compound, space group, system, theory, remark, result
SrRh2As2, P3221, on the lattice of SrRh2P2, HSE12s, -, calculated energy band gap 0.28 eV
Hf3CO2, Immm, on the lattice of Hf3CN2, MACE-MPA-0 (machine-learned potential), without LO-TO splitting, maximum zone-center phonon frequency (no LO-TO splitting) 568 1/cm